Computed values

formula	symmetry	method	theoretical electronic band gap [eV]
KCsFCl	No. 123	HSE06@PBE	6.13